Computed values

Formula  Symmetry  Functional  Result
Pt3Co on Ir(111) with an applied strain of +2%  -  Ours   (PBE)  d-band centre (εd) -2.57 eV; lowest exchange energy Eex with the second layer -0.11 eV; deviation of OH above the scaling line 0.07 eV; η(ORR) 1.05 V; hydrogen evolution overpotential 0.26 V
Rb-Sr-Pd compound Rb2Sr6Pd  P-3m1, no. 164  r²SCAN+rVV10  maximum local magnetic moment 0.06 μ_B; magnetization 0.01 T